DFT results

TiNb2C2 (titanium niobium carbide) (C2/c, no. 15) by DFT-r2SCAN (remark: metallic, and in good metals electrons carry most of the heat) => κe (Wiedemann–Franz, 300 K) 13 W/mK, Pugh ratio (K/G) 2.11, longitudinal sound velocity 7.19 km s⁻¹, transverse acoustic velocity 3.88 km s⁻¹, vm 4.33 km s⁻¹, Debye temperature TD 550 K, κ_min 1.5 W/mK